vacuum-separated Hf0.5Zr0.5O2 (001) slab containing 2 cation planes and constructed from the antipolar orthorhombic structure (space group Pbca), indexing cell: 10.0 × 5.2 × 5.1 Å, cation order: alternating Hf/Zr planes, adsorbates: none by r2SCAN+rVV10 (remark: not checked against measurements; the film left that phase as it relaxed, and what it became depends on the search) -> effective coordination number in cation layer 1 (counted from the surface, mean of both faces) 4.7